DFT results

crystal, system, method, remark, result
4H-CSi, "carbon self-interstitial adjacent to the carbon self-interstitial, net spin moment: 0 μB for charge +2, 1 μB for charge +1", HISS, -, total mass-weighted distortion ΔQ (+2/+1) 0.83 amu^½ Å; largest shift in atomic position between the relaxed +2 and +1 charge states 0.11 Å
gas-phase dissociative ionization e⁻ + La(NH2)(NMe2)2 → La(NMe2)2⁺ + NH2 + 2 e⁻, -, ωB97M-V//ωB97X-D3(BJ), not checked against measurements, minimum energy thermochemically required for the reaction at 0 K 8.60 eV